Simulation summary

a Ge dangling bond (backed by two Ge and one Si) with N in place of the Ge near the interface of SiO2 on relaxed Si0.25Ge0.75(001), 0.5 Å into the Si0.25Ge0.75 from interface 2 | r²SCAN (remark: one site in one model; not checked against measurements) | passivation reaction energy (negative if exothermic) exchanging atoms with N2 molecules and Ge (Fermi level at mid-gap of Si0.25Ge0.75) -0.05 eV